1. Hf2Zr7 in P-62m: r²SCAN average Bader volume per Hf atom 28.1 Å³, average Bader volume per Zr atom 21.7 Å³
2. Hf8RuTe6 in Pmmn: r²SCAN average Bader volume per Hf atom 17.2 Å³, average Bader volume per Ru atom 26.7 Å³, average Bader volume per Te atom 35.9 Å³